Computed values

According to hybrid DFT (HSE06), a Si dangling bond (backed by two O and one Si) near the interface of SiO2 on Si(110) (1.4 Å into the amorphous SiO2 from interface 1, total charge 0, reaction: Si-H + NH3 → Si-NH2 + H2) (remark: one path at one site in one model; an end point may not be fully relaxed; more than one step, with one saddle converged; not checked against measurements) has a transition-state energy ETS referenced to the isolated neutral passivated dangling bond and NH3(g) of 1.93 eV.